Calculated properties

wurtzite GaN (P63mc), Mn_Ga–N_i, charge 0, spin 5/2, about C1 symmetry, nucleus: Ga with 4 N at 1.85 to 1.92 Å, 3.62 Å from the atom with the most spin by DD-PBE0 on HSE06 geometries (remark: a state with opposed spins is lower; not HSE06's ground state) → nuclear quadrupole coupling constant (NQCC) of gallium-69 24.2 MHz, local spin population from Voronoi analysis -0.011 electrons
β-Ga2O3 (C2/m), point defect Ir_Ga, charge +1, spin 1/2, on the Ga site with 6 O at a mean 2.00 Å, about Cs symmetry, nucleus: Ga with 4 O at 1.82 to 1.91 Å, 3.36 Å from the atom with the most spin by r2SCAN on HSE06 geometries → nuclear quadrupole coupling constant (NQCC) of gallium-69 21.3 MHz, local spin population from Voronoi analysis 0.005 electrons